First-principles data

- Na2PdH2 [No. 139], structure optimized with r2SCAN: LAK ⟨v_F⟩ 4.13 ×10⁵ m/s
- Zr2Au [No. 139], structure optimized with r2SCAN: LAK (remark: the lattice has imaginary phonons at 295 K in one or more functionals) ⟨v_F⟩ 5.67 ×10⁵ m/s
- LuRuB2 [Pnma], r2SCAN structure, axes b < a < c: DFT-PBEsol ⟨v_F⟩ 1.96 ×10⁵ m/s
- Ti3O [P312], r2SCAN structure: hybrid DFT (HSE06) ⟨v_F⟩ 2.09 ×10⁵ m/s
- TiRuP [P-62m], r2SCAN structure: r²SCAN + spin-orbit coupling ⟨v_F⟩ 2.16 ×10⁵ m/s
- TlCu2S2 [No. 139], structure optimized with r2SCAN: DFT-PBEsol ⟨v_F⟩ 3.63 ×10⁵ m/s
- HfGa2-type TiAl2, structure optimized with r2SCAN: LAK ⟨v_F⟩ 5.06 ×10⁵ m/s
- Zr2NiP2 [No. 194], structure optimized with r2SCAN: r²SCAN + spin-orbit coupling ⟨v_F⟩ 5.11 ×10⁵ m/s
- half-Heusler MgPdSb, structure optimized with r2SCAN: hybrid DFT (HSE06) ⟨v_F⟩ 10.3 ×10⁵ m/s
- full-Heusler LiIrGa2, structure optimized with r2SCAN: LAK ⟨v_F⟩ 9.81 ×10⁵ m/s
- NaPb3 [Pm-3m], r2SCAN structure: DFT-PBEsol ⟨v_F⟩ 10.0 ×10⁵ m/s
- half-Heusler ZrNiBi, structure optimized with r2SCAN: DFT-PBEsol ⟨v_F⟩ 4.39 ×10⁵ m/s
- Sc5Pd4Si6 [Immm], r2SCAN structure, axes a < b < c: DFT-PBEsol ⟨v_F⟩ 3.39 ×10⁵ m/s
- La2B3Cl [P-6m2], r2SCAN structure: DFT (r2SCAN) ⟨v_F⟩ 2.44 ×10⁵ m/s
- CaGaSn [No. 194], structure optimized with r2SCAN: DFT-PBEsol ⟨v_F⟩ 5.31 ×10⁵ m/s
- YNiSi [No. 62], r²SCAN meta-GGA geometry, axes labelled c, a, b from longest to shortest: DFT (r2SCAN) ⟨v_F⟩ 3.92 ×10⁵ m/s